Computed values

Task: estimate the harmonic transition-state theory on RPBE//rev-vdW-DF2 result for BH₃(ads) → BH₂(ads) + H(ads) on Mo(110) at an O precoverage of 8.0 nm⁻² (A = 1.12 nm²) (remark: the layer rearranges into a higher form than its reference, and a lower one may exist).
Answer: log10 of the forward rate constant in s⁻¹ (200 °C) 11.5, log10 of the forward rate constant in s⁻¹ (300 °C) 11.9 and log10 of the forward rate constant in s⁻¹ (400 °C) 12.1

Q: What does harmonic transition-state theory on r²SCAN+rVV10//rev-vdW-DF2 give for the reaction Ru(acac)2(CO)* → Ru(acac)(CO)* + acac* on Ru(10-11) (acac: acetylacetonate) (remark: the same calculation in rev-vdW-DF2 missed its lab check on barriers; the barrier may be too low, as DFT didn't follow the whole path)?
A: The log10 of the forward rate constant in s⁻¹ (200 °C) is 6.8, the log10 of the forward rate constant in s⁻¹ (300 °C) is 8.0, the log10 of the forward rate constant in s⁻¹ (400 °C) is 8.8 and the log10 of the backward rate constant in s⁻¹ (300 °C, per site at unit coverages) is 0.7.